First-principles data

HSE06 + SOC run on AlGaSb (87.5% Al)/AlPSb (93.75% Sb) interface on Al0.875Ga0.125Sb(110) finished: conduction band offset Ec(AlP0.0625Sb0.9375) − Ec(Al0.875Ga0.125Sb) = -0.055 eV, valence band offset Ev(Al0.875Ga0.125Sb) − Ev(AlP0.0625Sb0.9375) = 0.074 eV, calculated band gap of Al0.875Ga0.125Sb = 1.471 eV, calculated band gap of AlP0.0625Sb0.9375 = 1.490 eV
HSE06 + SOC run on Al0.9375Ga0.0625Sb/GaSb on GaSb(001) finished: conduction band offset Ec(GaSb) − Ec(Al0.9375Ga0.0625Sb) = -0.418 eV, valence band offset Ev(Al0.9375Ga0.0625Sb) − Ev(GaSb) = -0.417 eV, calculated band gap of Al0.9375Ga0.0625Sb = 1.423 eV, calculated band gap of GaSb = 0.589 eV